First-principles data

Experimentally, Co(OH)2 (pink, P-3m1) has a formation enthalpy of -539.7 kJ/mol (298.15 K).
Task: estimate the r2SCAN result for monoclinic Co(OH)<sub>2</sub> (space group C2/m).
Answer: formation energy per atom -1.1 eV atom⁻¹

Task: estimate the PBE result for URu2In (space group No. 205).
Answer: formation energy per atom -0.2 eV atom⁻¹

Task: estimate the r2SCAN result for BaCaAu2Ge2 (space group P-3m1).
Answer: formation energy per atom -0.7 eV atom⁻¹

Task: estimate the r2SCAN+rVV10 result for rhombohedral CsSiI<sub>3</sub> (space group R3m).
Answer: formation energy per atom -0.8 eV atom⁻¹

Task: estimate the r2SCAN result for K2CrVF6 (space group Fm-3m).
Answer: formation energy per atom -3.0 eV atom⁻¹

Task: estimate the PBE result for hexagonal CaMn<sub>6</sub>P<sub>4</sub> (space group P-6m2).
Answer: formation energy per atom -0.6 eV atom⁻¹

As measured, Y2S3 (P21/m) has a formation enthalpy of -1180 kJ/mol, or -2.446 eV/atom (298 K).
Q: What does r2SCAN+rVV10 give for Y2S3 (space group Fddd)?
A: The formation energy per atom is -2.4 eV atom⁻¹.

Q: What does r2SCAN give for Na5Mn6Sb4As2 (space group Cmm2)?
A: The formation energy per atom is -0.5 eV atom⁻¹.

Task: estimate the r2SCAN+D4 result for Bi3O4I (space group C2/c).
Answer: formation energy per atom -1.3 eV atom⁻¹

Q: What does PBEsol give for rhombohedral NaFeO<sub>3</sub> (space group R-3)?
A: The formation energy per atom is -1.4 eV atom⁻¹.

As measured, Mg2C3 (Pnnm) has a formation enthalpy of 79.5 kJ/mol (298 K).
Q: What does r2SCAN give for Mg2C3 (space group Pnnm)?
A: The formation energy per atom is 0.1 eV atom⁻¹.

Q: What does r2SCAN give for orthorhombic CaIrSi (space group Pnma)?
A: The formation energy per atom is -0.8 eV atom⁻¹.

Q: What does r2SCAN+rVV10 give for trigonal Gd<sub>2</sub>AsCl<sub>2</sub> (space group P-3m1)?
A: The formation energy per atom is -2.2 eV atom⁻¹.

Q: What does r2SCAN give for monoclinic Ca<sub>4</sub>Bi<sub>2</sub>O<sub>7</sub> (space group P2)?
A: The formation energy per atom is -2.4 eV atom⁻¹.

Task: estimate the PBE result for monoclinic Ba<sub>2</sub>IrZn<sub>3</sub>As<sub>4</sub> (space group C2/m).
Answer: formation energy per atom -0.6 eV atom⁻¹

Q: What does r2SCAN give for cubic NaBa<sub>3</sub>N (space group Pm-3m)?
A: The formation energy per atom is -0.2 eV atom⁻¹.